Formula, Space group, Theory, Magnetic moment [μB/atom]
trigonal Cr₂Se₃, No. 163, r²SCAN, 1.2
SnIrTe, P21/c, r²SCAN, 0.0
tetragonal Ta₄GeB, No. 124, r²SCAN, 0.0
orthorhombic AgHg₂BSe₄, No. 31, r²SCANh, 0.0